r²SCAN+rVV10//rev-vdW-DF2 run on CO-precovered Ru(0001) (9.8 CO per nm²) with adsorbed CHOH, 1.02 nm² cell (remark: the same calculation in rev-vdW-DF2 missed its lab check on clean surfaces) finished: reaction energy to form it from the gases CH4, H2O and H2 = 0.97 eV
rev-vdW-DF2 run on SiHBr2 adsorbed on C49 TiSi2(021) with Si termination (a < c < b setting) (remark: this method missed its lab check) finished: reaction energy to form it from the gases HBr, SiH4 and H2 = -2.56 eV
RPBE//rev-vdW-DF2 run on Ti(N(CH3)2)Cp adsorbed on Al-terminated γ-TiAl(110) (remark: the same calculation in rev-vdW-DF2 missed its lab check; may include the slab's own magnetism) finished: energy of formation from Ti(s), CH4(g), NH3(g) and H2(g) = 6.85 eV
rev-vdW-DF2 run on CHCHCHCHCC adsorbed on the Mo(111) surface (remark: this method missed its lab check) finished: energy of formation from CH4(g) and H2(g) = 4.76 eV